compound, symmetry, theory, remark, result
ZnAl2TiN4, Pmn21, r2SCAN, without LO-TO splitting, highest phonon wavenumber at q = 0 (without LO–TO splitting) 788 cm-1
KLa2Ga3Ge5As4O2, Pm, Boltzmann equation in r2SCAN, -, "Wigner coherence term as a fraction of the total lattice thermal conductivity at 300 K (r2SCAN, Boltzmann transport) 4.84 %; κ_L,max/κ_L,min (r2SCAN, 300 K) 5; κ_lat along the lowest-conductivity axis (T = 300 K, r²SCAN) 1.64 W/m-K; mode-averaged phonon linewidth normalized by frequency at 300 K with the r2SCAN meta-GGA 1.0 %; average lattice thermal conductivity at 300 K from the Boltzmann transport equation with r2SCAN 5.79 W/m-K"